Calculated properties

Formula  Case  Functional  Smallest distance between an carbon atom and any rhodium atom [Å]  net Bader charge of the C solute atom [e]  Additional expansion perpendicular to the boundary plane vs. the clean boundary [Å]
C-decorated Σ11 (113)[1-10] STGB of FCC Rh  at interstitial sites, 8.35 atoms nm⁻² of solute  r2SCAN meta-GGA  2.05  -0.54  0.40